| Compound | Space group | Theory | Formation energy [eV per atom] | experimental value |
|---|---|---|---|---|
| BaCa2CdBr8 | P2/m | r2SCAN+rVV10 | -1.98 | - |
| BaGe₄LaPt₄ | Pm, No. 6 | r²SCAN | -0.92 | - |
| Sr2LaMg | P4mm | r²SCAN | 0.00 | - |
| CaFeO₁₄P₄V | P1, No. 1 | r2SCAN+U | -2.56 | - |
| SrAg2Al2 | P4/nmm | r²SCAN | -0.25 | - |
| AlCu₄Hf₂Zn | P3̄m1, No. 164 | r²SCAN | -0.29 | - |
| NiRu5Al6 | Immm | r²SCAN | -0.74 | - |
| AgPd₆Zr | P4/mmm, No. 123 | r²SCAN | -0.47 | - |
| Ca4GeP4 | P42/nmc | r²SCAN | -1.12 | - |
| AlCu₃Sc₄ | P4/mmm, No. 123 | r²SCAN | -0.31 | - |
| Pd3Ga7 | Im-3m | r²SCAN | -0.42 | - |
| BPt₃Zn | R3̄m, No. 166 | r²SCAN | -0.43 | - |
| BaLa₂Mn₂O₇ | I4/mmm, No. 139 | r2SCAN+U | -3.02 | - |
| Al₄AuPd | P4/mmm, No. 123 | r²SCAN | -0.56 | - |
| La₂PdS₅Zr | Cmc2₁, No. 36 | r²SCAN | -1.97 | - |
| Al₂CaO₆Si | P1, No. 1 | r²SCAN | -3.29 | Al2CaO6Si (Ca-Al pyroxene, C2/c): formation enthalpy -3306.3 kJ/mol, or -3.4268 eV/atom (298.15 K) |
| C₇H₁₉Cl₂IrOP₂ | Pc, No. 7 | r2SCAN+rVV10 | -0.38 | - |
| Na2CuRhF8 | P-1 | r²SCAN | -2.22 | - |
| K3NaHf2S6 | C2/m | r²SCAN | -1.74 | - |
| ordered Ba₀.₅Ca₂.₅As₂ | C2/m, No. 12 | r2SCAN+rVV10 | -1.29 | - |
| Cl₈InNaPb₂ | P2/m, No. 10 | r2SCAN+rVV10 | -1.52 | - |
| Au₆BaLa₂ | P6/mmm, No. 191 | r²SCAN | -0.83 | - |
| GePt₅Sn | P4/mmm, No. 123 | r²SCAN | -0.42 | - |
| Li3Cu2F7 | Cmc21 | r²SCAN | -2.47 | - |
| C₄H₁₁ClSi | Pna2₁, No. 33 | r2SCAN+rVV10 | -0.25 | - |
| AgO₆TeZr | C2/c, No. 15 | r²SCAN | -1.65 | - |
| CrCuNiO₄ | Imma, No. 74 | r2SCAN+U | -1.43 | - |
| B₂CaMnO₅ | P2₁/c, No. 14 | r2SCAN+U | -2.79 | - |
| La3SiTe2 | Fddd | r2SCAN+rVV10 | -1.58 | - |
| FeSnW | F4̄3m, No. 216 | r²SCAN | 0.33 | - |
| Ag₂NaPSe₄ | I4̄2m, No. 121 | r2SCAN+rVV10 | -0.37 | - |
| C₁₄H₁₂BF₂NO₂ | Cc, No. 9 | r2SCAN+rVV10 | -0.41 | - |